Simulation summary

- BaCdO2 (#166): SevenNet-l3i5 (machine-learned potential) formation energy -1.69 eV/atom
- H-phase Ti2AlN: DFT (r2SCAN) formation energy -1.30 eV/atom
- Ga4Sn2TeS (#82): DFT (LDA) (remark: doubtful: it includes the strain energy of another functional's geometry) formation energy -0.17 eV/atom
- Y6In3PN2 (#12): PET-OMat-S (machine-learned potential) formation energy -1.04 eV/atom
- CdPb3S3Se (#160): DFT-PBEsol formation energy -0.54 eV/atom
- ZrRuS (#216): AM05 formation energy -0.60 eV/atom
- Ga4Se3STe2 (#8): DFT-PBEsol formation energy -0.50 eV/atom
- SrCoCu2O4 (#123): DFT (r2SCAN) (remark: doubtful) formation energy -1.38 eV/atom
- Ti2Sn (#65): RPA@r2SCAN formation energy -0.35 eV/atom
- SnTeSe4 (#12): PET-OMat-S+D3(BJ) (machine-learned potential) formation energy -0.20 eV/atom
- NiNbAl2 (#123): hybrid DFT (HSE06) (remark: doubtful: it includes the strain energy of another functional's geometry) formation energy -0.45 eV/atom
- MgCuZn3O5 (#44): hybrid DFT (HSE06) formation energy -1.52 eV/atom